First-principles data

Compound, Space group, Case, Theory, Remark, Result
ordered ZnGa₁.₅Al₁.₂₅In₀.₂₅, C2/m, -, r2SCAN, -, energy of formation 0.1 eV per atom
Ag₃SbF₁₂, P-1, "V_F (q = 0) (site 1 of 6), 32-atom cell", r2SCAN, -, calculated widest gap near the Fermi level 1.387 eV; calculated gap between filled and empty levels 0.307 eV
AgBO₂, C2/c, "(001) surface plane, 7.6 Å film", r2SCAN+rVV10, -, ionization potential 6.5 eV
MgWRh₆, P4/mmm, "V_Rh (q = 0) (site 1 of 2), 32-atom cell", HISS, -, density of states within about 0.4 eV of the Fermi level 0.484 states/eV per atom
LuScS₂Br₂, -, "V_Lu (q = 0) in a sheet, 36-atom cell", r2SCAN+D3(BJ), doubtful, work function 7.1 eV
MgY₂Zn₂Cd₂, C2/m, -, PET-MAD-S 1.6 (machine-learned potential), -, transverse speed of sound in a polycrystal 2.155 km/s; elastic Debye temperature 255.5 K
TiMnRuAl, F-43m, "(110) surface plane, 4.2 Å film", WC, doubtful, net moment 0.7 μB per atom
VPt3S4Se4, -, "Fe substituting for Pt (next to 3 S and 3 Se) in a sheet, 1 in 9", BLYP, doubtful, work function 5.1 eV
ordered Sr₂Mg₀.₅Zn₀.₅Sb₀.₅As₁.₅, Cm, -, r2SCAN, -, mean electron mass 0.16 electron masses
Ba4Mg5Y, -, "(110) film, about 12 Å thick (on the ordered crystal's own axes), with Sr for the outermost Ba", r2SCAN, -, density of states within about 0.2 eV of the Fermi level 1.051 states/eV per atom
Y₃Te₂S₂, C2/m, "(001) surface plane, 14.4 Å film", HSEsol, -, work function 4.1 eV
Rb2CdSnCl6, R-3, "(10-10) surface, 4.4 Å film", r2SCAN+rVV10, -, calculated smallest direct gap 4.326 eV
ordered Mg₀.₅Cd₀.₅I₂, P2/m, "sheet, 2 layers", HSE06+D3, -, cleavage energy 0.1 J/m²
WPt₂, Cmcm, "(001) surface plane, 9.0 Å film", HSE06, -, calculated band gap 0.0 eV
TiVRhGa, F-43m, "(110) surface plane, 8.6 Å film", HSE06, -, calculated band gap 0.0 eV
Mg₂Y₃Au₂AgIn, Amm2, "(110) surface plane, 3.8 Å film", PBEsol, -, surface energy 1.3 J/m²
CsBr₃, R-3m, "S_Br (2-fold site), 1 in 24", PBEsol+SOC, -, "net spin moment of the cell 0.999 μB; largest spin moment on one atom 0.400 μB; largest orbital moment on one atom, in size 0.337 μB"
β1-Ni₃Si, -, "Li_Ni, 1 in 24", AM05, -, density of states within about 0.4 eV of the Fermi level 0.536 states/eV per atom
Zr₂N₂Te, P6₃/mmc, "(11-20) surface plane, 7.3 Å film", HSE06, -, ionization potential 5.7 eV
La₃Cu₃Sb₄, I-43d, "Ba_La, 1 in 12", rev-vdW-DF2, -, calculated widest gap near the Fermi level 0.218 eV; calculated gap between filled and empty levels 0.000 eV
ZrS3, P21/m, "Bi substituting for Zr, 1 in 8", LDA, "doubtful: the moment doesn't fit the electron count, so bands are partly filled on this k-mesh", net spin moment of the cell 0.898 μB; largest spin moment on one atom 0.100 μB
NbPt8, I4/mmm, "(001) surface, 7.8 Å film", HSE06, doubtful: it includes the strain energy of another functional's geometry, surface energy 2.3 J/m²
Cu8SnGe, P422, -, HSE06, -, density of states within about 0.4 eV of the Fermi level 0.209 states/eV per atom; highest zone-centre vibration of the computed cell 242.7 cm⁻¹
La₃Rh₂In₃, P31m, "Cd_In, 1 in 9", r2SCAN+D3(BJ)-ATM+SOC, -, density of states within about 0.4 eV of the Fermi level 0.695 states/eV per atom
NiMoF₆, R-3, "Cuᵢ (q = 0), 32-atom cell", r2SCAN, doubtful: the result may have an error that comes from the set-up or the analysis, largest spin moment on one atom 1.733 μB
MgBeSi₂P₄, I-4, "In_Si (site 1 of 2), 1 in 10", HSE06, -, calculated gap between filled and empty levels 0.000 eV; net spin moment of the cell 0.999 μB; largest spin moment on one atom 0.070 μB
CrMn₂C, Cmcm, "(110) surface plane, 12.6 Å film", PBEsol, doubtful, net moment 0.3 μB per atom
Mn₂ZrGe₂, I4/mmm, "(100) surface plane, 7.5 Å film", r2SCAN+rVV10, doubtful: it includes the strain energy of another functional's geometry, surface energy 2.0 J/m²
Hf₅CdSi₄, Imma, far pair, PBEsol, -, density of states within about 0.4 eV of the Fermi level 0.532 states/eV per atom; interaction energy of the pair (negative for attraction) 0.409 eV
Cs₂OsCl₅Br, I4mm, "(100) surface plane, 10.9 Å film", PBEsol, -, calculated band gap 0.0 eV
MnFeSn4, I422, "(100) surface, 12.9 Å film", r2SCAN, -, net moment 0.8 μB per atom
FeCo2Ga, Fm-3m, "Be substituting for Fe, 1 in 8", r2SCAN, -, density of states within about 0.4 eV of the Fermi level 0.527 states/eV per atom; spin polarisation near the Fermi level -26.76 %; net spin moment of the cell 36.86 μB; largest spin moment on one atom 2.895 μB